RPBE//r2SCAN+rVV10 gives H2 adsorbed on TiN(111), with a full layer of O in the places of the next N, and H on one O in three, carrying the product of O-H* + CoCp2 → O-Co(C5H5)* + CpH (supercell area of 0.93 nm²) (remark: not checked against measurements; the precursor's own reaction is doubtful) a molecular ΔE_ads (negative for binding) of -0.01 eV.
r2SCAN+rVV10 predicts that bis(hexafluoroacetylacetonato)copper adsorbed on a full inhibitor layer of (dimethylamino)trimethylsilane (bound by SiMe3(NMe2) → SiC5H14N* + ½ H2; 1.9 per nm²), less one molecule per cell, on Ru (0001), bare (supercell area of 1.57 nm²) (remark: not checked against measurements) has a molecular ΔE_ads (negative for binding) of -3.57 eV.
r2SCAN+rVV10 predicts that bis(acetylacetonato)dioxomolybdenum adsorbed on a full inhibitor layer of aniline (bound by aniline → C6H6N* + ½ H2; 2.7 per nm²) on W (110), bare (supercell area of 1.48 nm²) (remark: not checked against measurements) has a molecular ΔE_ads (negative for binding) of -3.11 eV.
optB88-vdW//r2SCAN+rVV10 predicts that HfCl4 adsorbed on a full inhibitor layer of phenylphosphonic acid (bound by PhPO3H2 → PC6H6O3* + ½ H2; 4.7 per nm²) on Cu (111), bare (supercell area of 1.48 nm²) (remark: not checked against measurements) has a molecular ΔE_ads (negative for binding) of -0.51 eV.
HSE06-D3(BJ)//r2SCAN+rVV10 gives (tert-butyl)phosphine adsorbed on Si₀.₅Ge₀.₅(100)-2×1 surface with one hydrogen atom bonded to each end of every dimer (supercell area of 1.22 nm²) (remark: not checked against measurements; one random arrangement of the alloy) a molecular ΔE_ads (negative for binding) of -0.49 eV.
r2SCAN+rVV10 predicts that MoF6 adsorbed on a full inhibitor layer of (dimethylamino)trimethylsilane (bound by SiMe3(NMe2) → SiC5H14N* + ½ H2; 2.0 per nm²) on Mo (110), bare (supercell area of 1.54 nm²) (remark: not checked against measurements) has a molecular ΔE_ads (negative for binding) of -2.80 eV.
rev-vdW-DF2//r2SCAN+rVV10 gives H2 adsorbed on AlN(0001), with NH2 on three in four of the top Al atoms and NH3 on the rest, carrying the product of Ru(chd)(CO)3 → Ru(chd)(CO)2* + CO (supercell area of 1.00 nm²) (remark: not checked against measurements; the polar slab has an unscreened field) a molecular ΔE_ads (negative for binding) of -0.34 eV.
r2SCAN+rVV10 predicts that (1-ethyl-1,4-cyclohexadiene)(ethylbenzene)ruthenium adsorbed on fluorine-functionalized amorphous SiO₂ at a coverage of 4.1 F/nm² (supercell area of 1.45 nm²) (remark: not checked against measurements; crowded by its periodic images; one patch of a glass that a learned potential made; the slab has a lower form) has a molecular ΔE_ads (negative for binding) of -0.83 eV.
HSE06-D3(BJ)//r2SCAN+rVV10 predicts that (cyclopentadienyl)tris(dimethylamido)hafnium adsorbed on a full inhibitor layer of CF3COOH (bound by CF3COOH + OH* → C2O2F3* + H2O; 4.2 per nm²), less one molecule per cell, on amorphous HfO₂ with 6.7 OH/nm² (supercell area of 1.19 nm²) (remark: not checked against measurements; one patch of a glass that a learned potential made) has a molecular ΔE_ads (negative for binding) of -0.82 eV.
ωB97M-V//r2SCAN+rVV10 predicts that tricarbonyl(2,3-dimethylbutadiene)ruthenium adsorbed on OH-terminated wurtzite ZnO(0001) with a bridging hydroxyl density of 5.6 nm⁻² (supercell area of 1.08 nm²) (remark: not checked against measurements; a lower, reacted state exists; the polar slab has an unscreened field) has a molecular ΔE_ads (negative for binding) of -0.84 eV.
r2SCAN+rVV10 gives tetrakis(dimethylamido)hafnium adsorbed on a full inhibitor layer of phenol (bound by phenol → C6H5O* + H*; 1.7 per nm²) on a-Si₃N₄ with an areal density of 4.3 per nm² for NH₂ and 4.3 per nm² for NH (supercell area of 1.16 nm²) (remark: not checked against measurements; one patch of a glass that a learned potential made; the slab has a lower form) a molecular ΔE_ads (negative for binding) of -1.13 eV.
HSE06-D3(BJ)//r2SCAN+rVV10 gives tricarbonyl(trimethylenemethane)ruthenium adsorbed on a full inhibitor layer of aniline (bound by aniline → aniline*; 0.9 per nm²) on fluorine-functionalized amorphous Al₂O₃ at a coverage of 7.2 F/nm² (supercell area of 1.11 nm²) (remark: not checked against measurements; one patch of a glass that a learned potential made; the slab has a lower form) a molecular ΔE_ads (negative for binding) of -0.73 eV.
r2SCAN+rVV10 gives H2 adsorbed on disordered RuO2 layer on Ru(0001), with 3.8 OH per nm² (a model of ruthenium's native oxide), carrying the product of O-H* + MoO2Br2 → O-MoO2Br* + HBr (supercell area of 1.57 nm²) (remark: not checked against measurements; one patch of a glass that a learned potential made) a molecular ΔE_ads (negative for binding) of -0.10 eV.
optB88-vdW//r2SCAN+rVV10 predicts that bis(ethylcyclopentadienyl)ruthenium adsorbed on a full inhibitor layer of (dimethylamino)trimethylsilane (bound by SiMe3(NMe2) → SiC5H14N* + ½ H2; 2.0 per nm²), less one molecule per cell, on Rh (111), bare (supercell area of 0.99 nm²) (remark: not checked against measurements; crowded by its periodic images; its electronic state is in doubt; r2SCAN+rVV10's magnetism here may be an artefact) has a molecular ΔE_ads (negative for binding) of -1.23 eV.
optB88-vdW//r2SCAN+rVV10 predicts that H2 adsorbed on Si(100)-(2×1), with one H on each dimer atom, carrying the product of Mo(MeCp)(CO)2(NO) → Mo(MeCp)(CO)(NO)* + CO (supercell area of 1.18 nm²) (remark: not checked against measurements) has a molecular ΔE_ads (negative for binding) of -0.10 eV.
rev-vdW-DF2//r2SCAN+rVV10 gives tricarbonyl(trimethylenemethane)ruthenium adsorbed on a full inhibitor layer of bis(dimethylamino)dimethylsilane (bound by SiMe2(NMe2)2 → SiC4H12N* + C2H6N*; 1.3 per nm²), less one molecule per cell, on bare C54-TiSi2(001) (1.57 nm² cell) (remark: not checked against measurements; includes a rearrangement of the surface; the adsorbed molecule has taken so much charge that it has all but reacted; the slab has a lower form) a molecular ΔE_ads (negative for binding) of -2.85 eV.
ωB97M-V//r2SCAN+rVV10 predicts that MoO2Cl2 adsorbed on hexagonal La₂O₃(0001) surface with a hydroxyl density of 10.0 OH/nm² (supercell area of 1.20 nm²) (remark: not checked against measurements; includes a surface proton's move; the slab has a lower form; the surface has many forms, and lower ones may exist) has a molecular ΔE_ads (negative for binding) of -3.07 eV.
r2SCAN+rVV10 predicts that H2 adsorbed on amorphous TiO2 with 4.1 OH per nm², carrying the product of O-H* + Ru(chd)(CO)3 → O-Ru(CO)3(chd·H)* (supercell area of 1.46 nm²) (remark: not checked against measurements; one patch of a glass that a learned potential made) has a molecular ΔE_ads (negative for binding) of -0.14 eV.
optB88-vdW//r2SCAN+rVV10 gives tetrakis(dimethylamido)molybdenum adsorbed on amorphous WO₃, OH coverage 4.1 nm⁻² (native WOx model) (supercell area of 1.46 nm²) (remark: not checked against measurements; one patch of a glass that a learned potential made) a molecular ΔE_ads (negative for binding) of -2.22 eV.
optB88-vdW//r2SCAN+rVV10 gives tetrakis(dimethylamido)hafnium adsorbed on a full inhibitor layer of (dimethylamino)trimethylsilane (bound by SiMe3(NMe2) + H* → SiC3H9* + C2H7N; 2.5 per nm²) on a-Si₂N₂O with mixed termination (1.7 NH₂ + 3.4 OH + 3.4 NH per nm²) (supercell area of 1.18 nm²) (remark: not checked against measurements; one patch of a glass that a learned potential made; the slab has a lower form) a molecular ΔE_ads (negative for binding) of -0.94 eV.